Calculated properties

| Formula | System | Theory | Remark | Result |
|---|---|---|---|---|
| methylated amorphous SiO2 (a model of SiOCH), with 2.8 Si-CH3 and 1.4 OH per nm² | TiI4 adsorbed on a full inhibitor layer of (dimethylamino)trimethylsilane (bound by SiMe3(NMe2) + H* → SiC3H9* + C2H7N; 0.7 per nm²), 1.45 nm² cell, gas at 10 Pa | transition-state theory on optB88-vdW//r²SCAN+rVV10 | not checked against measurements; one patch of a glass that a learned potential made; the slab may have a lower form; with estimated vibrations | log10 of the equilibrium fractional coverage by the intact molecule at 400 °C, ignoring reactions -8.3 |
| amorphous HfO2 with 6.7 OH per nm² | tetrakis(dimethylamido)hafnium adsorbed on a full inhibitor layer of butyl(dimethylamino)dimethylsilane (bound by SiMe2(nBu)(NMe2) + H* → SiC6H15* + C2H7N; 2.5 per nm²), 1.19 nm² cell, gas at 10 Pa | transition-state theory on r²SCAN+rVV10 | not checked against measurements; one patch of a glass that a learned potential made; with estimated vibrations | log10 of the equilibrium fractional coverage by the intact molecule at 250 °C, ignoring reactions -9.0 |
| clean (100) surface of TiN | bis(ethylcyclopentadienyl)ruthenium adsorbed on a full inhibitor layer of pentanenitrile (bound by BuCN → C5H8N* + ½ H2; 2.8 per nm²), 1.78 nm² periodic slab, gas held at 10 Pa | transition-state theory on optB88-vdW//r²SCAN+rVV10 | not checked against measurements; with estimated vibrations | log10 of the equilibrium fractional coverage by the intact molecule at 250 °C, ignoring reactions -4.7 |